DFT results

Within DFT-LDA, PdSnSr (No. 189) is found to have a D(E) averaged from about 0.4 eV below to about 0.4 eV above E_F of 0.500 states/eV per atom.
Within hybrid DFT (HSE06), Hg substituting for In in RhCu2In (P4/mmm) (1 in 8) is found to have a D(E) averaged from about 0.4 eV below to about 0.4 eV above E_F of 0.192 states/eV per atom.
Within HISS+SOC, Zn substituting for Si in BaSi2 (P6/mmm) (1 in 24) is found to have a D(E) averaged from about 0.4 eV below to about 0.4 eV above E_F of 0.334 states/eV per atom.
Within DFT (PBEsol), a C substitutional on N (CN) in Ca3N3W (No. 176) (on 1 of 12 sublattice sites) is found to have a D(E) averaged from about 0.4 eV below to about 0.4 eV above E_F of 0.472 states/eV per atom.
TaSe2 (tantalum diselenide) (No. 8) was studied in rVV10, where its D(E) averaged from about 0.4 eV below to about 0.4 eV above E_F equals 0.679 states/eV per atom.
Within optPBE-vdW, NbSn5 (No. 51) is found to have a D(E) averaged from about 0.4 eV below to about 0.4 eV above E_F of 0.488 states/eV per atom.
GaRh4Sc2Zn (No. 123) was studied in hybrid DFT (HSE06), where its D(E) averaged from about 0.4 eV below to about 0.4 eV above E_F equals 0.244 states/eV per atom.
IrRh2Ti3 (No. 123) was studied in WC, where its D(E) averaged from about 0.4 eV below to about 0.4 eV above E_F equals 1.053 states/eV per atom.
CoGe2NiPd2 (No. 115) was studied in hybrid DFT (HSE06), where its D(E) averaged from about 0.4 eV below to about 0.4 eV above E_F equals 0.264 states/eV per atom.
Within HSE12s, a neutral Sc-on-Y antisite (ScY) (site 2 of 4) in Sc3Y5 (No. 99) (calculated in a cell of 32 atoms) is found to have a D(E) averaged from about 0.4 eV below to about 0.4 eV above E_F of 1.557 states/eV per atom.
Within DFT (PBEsol), a neutral Ir-site vacancy (VIr) in Cu4IrNb (No. 216) (calculated in a cell of 24 atoms) is found to have a D(E) averaged from about 0.4 eV below to about 0.4 eV above E_F of 0.476 states/eV per atom.
GaLa2Si5 (No. 38) was studied in DFT (PBEsol), where its D(E) averaged from about 0.4 eV below to about 0.4 eV above E_F equals 0.435 states/eV per atom and its highest zone-center phonon frequency of the computed cell equals 366.5 cm-1.
Within DFT (r2SCAN), a neutral Hf-site vacancy (VHf) in HfLaRh2 (No. 123) (calculated in a cell of 32 atoms) is found to have a D(E) averaged from about 0.4 eV below to about 0.4 eV above E_F of 0.681 states/eV per atom.
Within DFT (r2SCAN), Pb substituting for La in La2NiO4 (Cmce) (25% Pb) is found to have a D(E) averaged from about 0.4 eV below to about 0.4 eV above E_F of 0.084 states/eV per atom, a spin polarization P close to the Fermi level of 94.78 %, a total magnetization of the cell of 3 μ_B and a maximum spin magnetic moment on a single atom of 1.327 μ_B.
Within DFT (PBEsol), Co2GaGe2 (No. 164) is found to have a D(E) averaged from about 0.4 eV below to about 0.4 eV above E_F of 0.405 states/eV per atom.
Within HSE06+D3(BJ), an I substitutional on S (IS) (site 3 of 8) in NbS8Sn3 (No. 156) (on 1 of 24 sublattice sites) is found to have a D(E) averaged from about 0.4 eV below to about 0.4 eV above E_F of 0.228 states/eV per atom.
Within r2SCAN+rVV10, TiCo2Se3 (P21/m) is found to have a D(E) averaged from about 0.4 eV below to about 0.4 eV above E_F of 0.397 states/eV per atom, a spin polarization P close to the Fermi level of -69.37 % and a maximum spin magnetic moment on a single atom of 1.859 μ_B.
Within DFT (r2SCAN), BiPd8Pt2 (No. 12) is found to have a D(E) averaged from about 0.4 eV below to about 0.4 eV above E_F of 1.162 states/eV per atom.
Cl substituting for N in LaRh2B2N (I4/mmm) (1 in 5) was studied in MS-PBEl, where its D(E) averaged from about 0.4 eV below to about 0.4 eV above E_F equals 0.232 states/eV per atom.
Within mBEEF, a neutral Hf vacancy in HfCrAlC (P-6m2) (32-atom cell) is found to have a D(E) averaged from about 0.4 eV below to about 0.4 eV above E_F of 0.446 states/eV per atom, a spin polarization P close to the Fermi level of 2.80 %, a total magnetization of the cell of 14.8 μ_B and a maximum spin magnetic moment on a single atom of 2.388 μ_B.
A neutral Sn-site vacancy (VSn) in C3Si4Sn (No. 160) (calculated in a cell of 32 atoms) was studied in MVS, where its D(E) averaged from about 0.4 eV below to about 0.4 eV above E_F equals 0.174 states/eV per atom.
Within DFT (r2SCAN), Ru substituting for Ti in L12 TiPd3 (Pm-3m) (1 in 8) is found to have a D(E) averaged from about 0.4 eV below to about 0.4 eV above E_F of 0.409 states/eV per atom, a spin polarization P close to the Fermi level of -16.05 %, a total magnetization of the cell of 4.132 μ_B and a maximum spin magnetic moment on a single atom of 2.572 μ_B.
Within DFT (PBEsol), a Pb substitutional on In (PbIn) (12-fold site) in AuIn5La (No. 123) (on 1 of 20 sublattice sites) is found to have a D(E) averaged from about 0.4 eV below to about 0.4 eV above E_F of 0.454 states/eV per atom.
A neutral Al-on-Hf antisite (AlHf) in Al8Hf2Ir (No. 123) (calculated in a cell of 33 atoms) was studied in DFT-LDA, where its D(E) averaged from about 0.4 eV below to about 0.4 eV above E_F equals 0.368 states/eV per atom.
A Si substitutional on Sn (SiSn) in Rh7Sn (No. 225) (on 1 of 4 sublattice sites) was studied in DFT (PBEsol), where its D(E) averaged from about 0.4 eV below to about 0.4 eV above E_F equals 1.078 states/eV per atom.
Within DFT (r2SCAN), a neutral Pt-on-Nb antisite (PtNb) in NbPt6Sn (No. 123) (calculated in a cell of 32 atoms) is found to have a D(E) averaged from about 0.4 eV below to about 0.4 eV above E_F of 0.511 states/eV per atom.
Within HSE12, N6Ti5Zr (No. 123) is found to have a D(E) averaged from about 0.4 eV below to about 0.4 eV above E_F of 0.295 states/eV per atom.
Within optB88-vdW, Cu6GaGe (Pmm2) is found to have a D(E) averaged from about 0.4 eV below to about 0.4 eV above E_F of 0.294 states/eV per atom.
Within WC, a Fe substitutional on Ni (FeNi) (10-fold site) in Ga2LaNi4Zr (No. 187) (6.25% Fe substitution) is found to have a D(E) averaged from about 0.4 eV below to about 0.4 eV above E_F of 0.716 states/eV per atom.
Within DFT (PBEsol), F6K2LiNi (No. 225) (remark: doubtful: the cell's symmetry or starting geometry may have kept it from a lower structure) is found to have a D(E) averaged from about 0.4 eV below to about 0.4 eV above E_F of 0.271 states/eV per atom and a spin polarization P close to the Fermi level of 91.32 %.
A Zn substitutional on Sn (ZnSn) (site 1 of 2) in Ag12AuSn3 (No. 38) (on 1 of 6 sublattice sites) was studied in DFT (PBEsol), where its D(E) averaged from about 0.4 eV below to about 0.4 eV above E_F equals 0.295 states/eV per atom.
Within rev-vdW-DF2, a neutral C-site vacancy (VC) (site 3 of 3) in C2OTi3 (No. 12) (calculated in a cell of 36 atoms) is found to have a D(E) averaged from about 0.4 eV below to about 0.4 eV above E_F of 0.392 states/eV per atom.